First-principles data

4H-carborundum (space group P6_3mc, No. 186), silver substituting for silicon, at the h site of Si, total magnetic moment 2 μ_B for q = +1 and 3 μ_B for q = 0; HISS; mass-weighted displacement ΔQ between the charge states (+1/0) 0.68 amu^½ Å; largest displacement of an atom between the charge states (+1/0) 0.05 Å
Ru(0001)-(1×1)-H with H in fcc sites, reaction aniline → NHPh* + H* (by N-H scission), 10 Pa gas pressure, 1.01 nm² cell; transition-state theory on optB88-vdW//r2SCAN+rVV10 (remark: r2SCAN+rVV10 missed its lab check on sticking probabilities); Arrhenius activation energy of the reaction from the adsorbed state (250 °C) 1.86 eV; log10 of the rate constant of the reaction from the adsorbed state in s⁻¹ (250 °C) -5.6; log10 of the reverse rate constant in s⁻¹ (250 °C) 12.3; log10 of the reaction probability per collision (250 °C) -15.5
cluster of 3 Co atoms on the bare TiN(100) surface, lowest-energy geometry found, no chemical reaction with the support; r2SCAN+rVV10 (remark: this method missed its lab check; the reference is hcp Co, though this method puts fcc lower); energy per atom relative to the bulk metal 1.80 eV
MoAl5 (space group R-3c, No. 167), off-center Cl_Mo; LAK + defect scattering theory (remark: not checked against measurements); residual resistivity in the dilute limit (averaged over directions) 70.0 μΩ cm per at.%
near-interface Si dangling bond backed by three Si, SiO2 on Si(001), model 3, 0.8 Å into the Si from interface 2, total charge 0, reaction: Si• + H2 → Si-H + H; RPBE (remark: one path at one site in one model; the same calculation in HSE06 missed its lab check); energy of the initial state relative to the neutral dangling bond alone and H2 in the gas 0.55 eV; reaction energy from separated reactants to separated products 1.40 eV
amorphous gallium zinc oxide with an atomic Ga:Zn ratio of 1:1, O atom (bonded to 1 Ga and 2 Zn; 3.73 Å from the defect) at interstitial H (charge -1; as a hydroxyl; nearest metals Ga at 2.2 Å, Ga at 2.4 Å, Zn at 2.4 Å, Zn at 2.6 Å and Zn at 2.7 Å); r²SCAN (remark: such values missed their lab check; a learned potential made the glass; metals trap two of the electrons, and in HSE06 such forms are almost never as stable as charge +1; includes a lasting rearrangement of the glass); quadrupole coupling C_Q of ¹⁷O 4.84 MHz; field-gradient asymmetry η 0.36
gaseous MoO2S, name: dioxosulfidomolybdenum; ωB97M-V//ωB97X-D3(BJ); S 3p share of the orbital emptied by vertical ionization 83 %; O 2p share of the orbital emptied by vertical ionization 13 %; root-mean-square radius of the orbital emptied by vertical ionization 1.6 Å
surface reaction CH2CHC(C)O_ads → CHCHC(C)O_ads + H_ads on single-crystal Mo(321); rev-vdW-DF2; C-H distance in the transition state (breaking bond) 1.49 Å; magnitude of the transition state's imaginary frequency (rigid slab) 898 cm-1; net Bader charge on the adsorbate in the transition state -2.25 e; zero-point correction to the forward barrier -0.18 eV
amorphous In-Zn oxide (In:Zn = 1:3), Zn atom (neighbours O at 2.00, 2.01, 2.05 and 2.08 Å; H at 1.68 Å; nearest metal Zn at 2.80 Å; 1.68 Å from the defect) at interstitial H (charge 0; as H on metal; nearest metals Zn at 1.7 Å, Zn at 2.0 Å, Zn at 2.2 Å, Zn at 2.7 Å and Zn at 2.8 Å); r²SCAN (remark: a learned potential made the glass; the structure isn't a minimum in HSE06; the isotropic part lacks core polarization; this form is never the stable one in HSE06); isotropic ⁶⁷Zn hyperfine coupling -4.5 MHz; principal ⁶⁷Zn hyperfine value (smallest in size) -6.5 MHz; principal ⁶⁷Zn hyperfine value (middle in size) 13.5 MHz; principal ⁶⁷Zn hyperfine value (largest in size) -20.5 MHz
amorphous HfO2 with 6.7 OH per nm², carrying the product of MoOCl4 → MoOCl3* + Cl*, reaction MoOCl3* + H2 → MoHOCl2* + HCl, 1.19 nm² cell, gas at 10 Pa; transition-state theory on ωB97M-V//r2SCAN+rVV10 (remark: not checked against measurements; a lower path may exist; one patch of a glass that a learned potential made; other bonds change too; the precursor's own reaction is doubtful; the reference surface relaxed to a lower form); log10 of the net rate per site in s⁻¹, ignoring competing reactions (150 °C) -14.3; log10 of the net rate per site in s⁻¹, ignoring competing reactions (250 °C) -11.1; log10 of the net rate per site in s⁻¹, ignoring competing reactions (350 °C) -8.9; log10 of the net rate per site in s⁻¹, ignoring competing reactions (450 °C) -7.3
indium gallium zinc oxide (InGaZnO4) (space group P2/m, No. 10), nitrogen substituting for oxygen adjacent to nitrogen substituting for oxygen, Ga and Zn ordered in rows, charge +3, C1 symmetry, local vibrational mode: the only one found about its light atoms, mainly a stretch of N-N; RPBE at r2SCAN's lattice (remark: its lab check passed, but had no case like this; further local modes may be missing); harmonic wavenumber 1807 cm-1
CF2 adsorbed on bare Ge(100), with buckled dimers (p(2×2)), coverage 0.78 per nm², intact; r2SCAN+rVV10; net Bader charge on the adsorbate -0.63 e; vacuum level shift on adsorption 0.22 eV
reaction Co(EtCp)* → Co(cyclo[C(CHCH3)CHCHCHCH])* + H* on Si-terminated CoSi2(111); rev-vdW-DF2 (remark: this method missed its lab check); activation barrier from the adsorbed reactant 1.04 eV
gas-phase dissociation CH2NH2 → CH2=NH + H, parent molecule: aminomethyl radical; r2SCAN-D4//ωB97X-D3(BJ) (remark: not checked against measurements); bond dissociation energy at 0 K 1.80 eV
gas-phase dissociative ionization e⁻ + GaMe2(iBu) → GaMe(iBu)⁺ + CH3 + 2 e⁻; B2GP-PLYP-D3(BJ)//ωB97X-D3(BJ) (remark: not checked against measurements); thermochemical threshold energy at 0 K 8.77 eV
amorphous Al2O3 with 7.2 F atoms/nm², surface Al atom (bonded to F and 4 O, and to Cl of the adsorbate; 1.8 Å below the adsorbate-free surface's top heavy atom) beside intact adsorbed SiMe3Cl, surface concentration Γ = 0.90 nm⁻²; PBEsol ΔSCF on r2SCAN+rVV10 geometries (remark: its lab check passed, but had no case like this; one small patch, and a learned potential made the glass; the surface is metastable, as it has a lower form; its calibration, in a metal, may not carry over); core-level Al 2p3/2 binding energy (from the vacuum level of the adsorbate-free surface, calibrated to one measured line) 81.52 eV